1. Si(100)-(2×1)-H with singly H-terminated dimer atoms, reaction Si-H* + SiHCl3 → Si-SiHCl2* + HCl (ligand exchange on a hydrogen-ended surface), 1.18 nm² simulation cell: rev-vdW-DF2//r2SCAN+rVV10 (remark: not checked against measurements) Ea (relative to the adsorbed state) 1.78 eV, relative energy of the transition state (zero = separated reactants) 1.49 eV, Eb,rev referenced to the adsorbed products 1.12 eV, Ea,overall incl. desorption (largest energy increase from any state to a later one) 1.78 eV
2. methylated amorphous SiO2 with 2.8 Si-CH3/nm² and 1.4 OH/nm² (model of SiOCH), reaction O-H* + SiHCl3 → O-SiHCl2* + HCl, 1.45 nm² periodic slab model: HSE06-D3(BJ)//r2SCAN+rVV10 (remark: r2SCAN+rVV10 missed its lab check on barriers; a higher saddle may lie on the way; one patch of a glass that a learned potential made; the slab may have a lower form) activation energy Ea referenced to the adsorbed state 0.96 eV, ΔETS (vs. separated reactants) 0.33 eV